Q: What does HSE06 give for a Ga vacancy (V_Ga) in beta-Ga2O3 (charge state +2, total spin 3/2, Ga site with CN = 4 (avg. Ga–O 1.84 Å), point group ≈ C1) (remark: a lower, rearranged state exists; the state is in doubt; the ground state is unsure)?
A: The net spin on all the Ga atoms is -0.05 electrons and the net spin on all the O atoms is 3.05 electrons.

Task: estimate the DD-PBE0 on HSE06 geometries result for an In vacancy (V_In) in indium gallium zinc oxide InGaZnO4 [P2/m, no. 10] (Ga and Zn ordered in rows, charge -1, spin 1, on the In site with 6 O at a mean 2.19 Å, about C2h symmetry) (remark: this charge is never the stable one).
Answer: net spin on all the Ga atoms 0.00 electrons, net spin on all the In atoms -0.02 electrons, net spin on all the O atoms 2.01 electrons and net spin on all the Zn atoms 0.01 electrons